Simulation summary

With MACE-MPA-0 (machine-learned potential), we obtain for In3PAs2 (Imm2) (remark: without LO-TO splitting) a highest optical phonon frequency at Γ of 299 1/cm.